Relaxed structures from a DFT study of the aqueous cleavage of the Ge-O bond of Ge(OH)3-OSiH3 (a cluster model of SiGe's oxide) by acid hydrolysis with H3O⁺; 4 further explicit waters

They can include metastable forms and fragments. Learned potentials proposed many of the starting structures.

The reactants' complex (1 Ge, 17 H, 9 O and 1 Si atoms, charge +1, singlet), relaxed in B3LYP-D4 in a continuum of water:
28
pbc="F F F"
O -1.142 -0.206 -1.221
Ge 0.257 0.877 -1.345
O 0.174 1.961 -2.744
O 1.808 0.049 -1.303
O 0.126 1.998 0.028
Si -0.804 3.343 0.339
O 1.661 0.991 2.131
O -0.642 -2.829 -1.766
O 1.4 -2.356 -0.035
O 0.428 -1.251 2.1
O -1.94 -0.651 1.356
H -0.958 -1.141 -1.501
H 0.213 1.496 -3.597
H 1.763 -0.821 -0.834
H -0.779 3.542 1.805
H -0.233 4.526 -0.345
H -2.192 3.117 -0.131
H 0.817 -1.744 1.299
H 0.939 -0.36 2.17
H 1.177 1.463 1.417
H -0.394 -3.073 -2.673
H -1.37 -3.427 -1.529
H 0.691 -2.691 -0.637
H 2.059 -3.062 0.048
H -0.547 -1.01 1.852
H 1.511 1.511 2.937
H -2.265 0.165 1.769
H -1.759 -0.416 0.411

The products' complex (1 Ge, 17 H, 9 O and 1 Si atoms, charge +1, singlet), relaxed in B3LYP-D4 in a continuum of water:
28
pbc="F F F"
O 2.896 -0.26 1.463
Ge 1.28 0.425 1.241
O -0.011 -0.772 1.045
O 1.353 1.396 -0.247
O 0.322 -2.046 -1.283
Si 1.6 -3.021 -1.705
O -0.095 0.372 -2.331
O -1.88 2.294 2.394
O -2.621 0.97 -1.502
O -2.41 0.265 0.93
O 0.707 1.356 2.644
H 2.988 -0.743 2.302
H 0.116 -1.332 0.228
H 2.216 1.817 -0.396
H 2.859 -2.237 -1.776
H 1.357 -3.664 -3.02
H 1.699 -4.049 -0.646
H 0.222 0.621 -3.213
H 0.158 -1.215 -1.81
H 0.487 0.838 -1.683
H -2.336 2.293 3.251
H -0.943 2.057 2.59
H -3.26 0.426 -1.988
H -2.531 0.559 -0.058
H -1.515 -0.206 0.977
H -2.29 1.105 1.514
H -1.736 0.763 -1.9
H 1.367 1.986 2.98

An intermediate (1 Ge, 17 H, 9 O and 1 Si atoms, charge +1, singlet), relaxed in B3LYP-D4 in a continuum of water:
28
pbc="F F F"
O 0.848 1.311 0.304
Ge 0.969 -0.48 0.463
O -0.584 -1.406 0.437
O 2.475 -1.27 0.999
O 1.3 -0.771 -1.325
Si 2.463 -1.661 -2.086
O -0.733 0.152 -2.891
O -1.775 2.078 0.502
O -1.781 0.896 2.985
O -2.315 -0.008 -0.921
O 0.553 -0.146 2.495
H 1.134 1.57 -0.589
H -0.918 -1.626 1.322
H 2.534 -1.372 1.962
H 2.158 -1.609 -3.537
H 2.448 -3.076 -1.638
H 3.817 -1.097 -1.858
H -1.752 0.108 -1.789
H 0.071 -0.134 -2.385
H -0.554 1.061 -3.179
H -1.991 2.988 0.247
H -0.791 1.979 0.43
H -2.48 0.226 3.047
H -1.958 1.386 2.148
H -2.234 0.876 -0.42
H -1.75 -0.645 -0.368
H -0.36 0.251 2.703
H 1.205 0.42 2.941

An intermediate (1 Ge, 17 H, 9 O and 1 Si atoms, charge +1, singlet), relaxed in B3LYP-D4 in a continuum of water:
28
pbc="F F F"
O 0.731 1.512 0.248
Ge 0.949 -0.229 0.595
O -0.489 -1.293 0.546
O 2.564 -0.886 0.932
O 1.294 -0.635 -1.295
Si 2.537 -1.578 -1.956
O -0.478 0.174 -2.808
O -2.018 2.108 0.544
O -1.684 1.087 3.013
O -2.453 -0.18 -1.037
O 0.609 0.133 2.53
H 1 1.732 -0.659
H -0.856 -1.462 1.429
H 2.738 -1.026 1.877
H 2.199 -1.681 -3.392
H 2.536 -2.909 -1.319
H 3.831 -0.892 -1.774
H -1.308 0.097 -2.261
H 0.532 -0.266 -1.974
H -0.369 1.119 -3.002
H -2.372 1.386 -0.019
H -1.05 2.049 0.392
H -2.336 0.396 3.21
H -1.944 1.464 2.126
H -1.865 -0.709 -0.446
H -3.228 -0.733 -1.222
H -0.335 0.515 2.762
H 1.266 0.705 2.962

An intermediate (1 Ge, 17 H, 9 O and 1 Si atoms, charge +1, singlet), relaxed in B3LYP-D4 in a continuum of water:
28
pbc="F F F"
O 2.54 -0.457 1.284
Ge 0.823 -0.154 0.901
O 0.335 1.488 0.331
O -0.224 -1.561 0.496
O 1.588 -0.392 -1.105
Si 3.173 -0.621 -1.616
O -2.394 1.106 2.741
O 0.121 0.15 2.564
O -2.256 1.69 0.288
O -2.375 -0.591 -0.915
O -0.352 -0.18 -2.786
H 2.709 -0.347 2.234
H 0.725 1.692 -0.535
H 0.161 -2.081 -0.229
H 3.693 -1.899 -1.088
H 3.119 -0.668 -3.096
H 4.01 0.512 -1.173
H 0.847 -0.336 -1.809
H -2.429 1.503 1.299
H -2.415 1.876 3.332
H -1.461 0.759 2.776
H 0.192 -0.635 3.129
H -1.242 1.741 0.244
H -2.461 0.822 -0.203
H -1.742 -1.078 -0.332
H -3.174 -1.136 -0.986
H -0.348 -0.849 -3.488
H -1.166 -0.355 -2.259
